r2SCAN+rVV10 predicts that the reaction H* → H(g) (desorption of a radical) at a surface In atom on otherwise clean InP(001) with the (2×4) mixed-dimer reconstruction (a neighbouring P bears nothing, 2.77 nm² cell) has a length of the In-H bond before it breaks of 1.74 Å.